Computed values

Calculations on a regular Ge-Ge bond near the interface of GeO2 on Ge(001) (1.1 Å into the Ge from interface 1) with HISS (remark: one site in one model; shallow levels aren't counted) yield an equilibrium charge state for any Fermi level position in the Ge gap of 0.00 e.